Computed values

crystal & case & method & remark & result \\
\hline
the gas-phase reaction Ca(OH)2 → Ca(OH) + OH & - & a collision-limit estimate on PBE0-D3(BJ) & not checked against measurements & upper-bound log10 k(p→∞) at 200 °C, with k in s⁻¹ -30.7; upper-bound log10 k(p→∞) at 300 °C, with k in s⁻¹ -22.3; upper-bound log10 k(p→∞) at 400 °C, with k in s⁻¹ -16.4 \\
single water molecule incorporated molecularly or as two hydroxyl groups in amorphous indium gallium zinc oxide (In:Ga:Zn = 4:2:3) & at a site beside a void where it rests at charge 0 as two hydroxyls, with O bonded to In at 2.21 Å, In at 2.24 Å, Zn at 2.44 Å, and O bonded to In at 2.17 Å, In at 2.21 Å & HSE06 (relaxed in HSE06) & a learned potential made the glass; not checked against measurements, and a related check on crystals missed; one site in one model & E(2 OH) − E(intact molecule) -0.36 eV \\
InGaZnO$_{4}$ in a low-density amorphous state at 4.75 g/cm³ & In atom (bonded to 5 O; 2.76 Å from the defect) at interstitial H (charge -1; as a hydroxyl; nearest metals In at 2.5 Å, Zn at 2.6 Å, In at 2.8 Å, Zn at 2.8 Å and Zn at 2.8 Å) & DFT-r2SCAN & such values missed their lab check, which had only other elements; a learned potential made the glass; metals trap two of the electrons, and in HSE06 such forms are almost never as stable as charge +1; includes a lasting rearrangement of the glass & indium-115 quadrupolar coupling C_Q -206 MHz; electric-field-gradient (EFG) asymmetry η 0.59 \\
α-cristobalite SiO$_{2}$ cut along the (101) plane and hydroxylated to 4.9 Q³ Si–OH groups per nm² & etch step (*O)3Si(NH2) + HCl(g) → (*O)3SiCl + NH3(g) (HCl replacing NH2), simulation cell of 1.63 nm² & r2SCAN+rVV10 & this method missed its lab check on barriers; a higher saddle may lie on the way; the saddle covers only a later part of the step & activation energy relative to the start of the reaction path 0.77 eV; E$_{TS}$ (relative to separated reactants) -0.10 eV \\